Computed values

When WGa31Sb8As24 (R3m) is calculated with r²SCAN+rVV10, the K0 is 68 GPa.
When Sc3Ag4Al4 (Immm) is calculated with r²SCAN, the K0 is 93 GPa.
When YPdAl (Pnma) is calculated with r²SCAN, the K0 is 103 GPa.
We ran r²SCAN+rVV10 on Dy3Co3Zn (Cmcm) and found that its K0 is 90 GPa.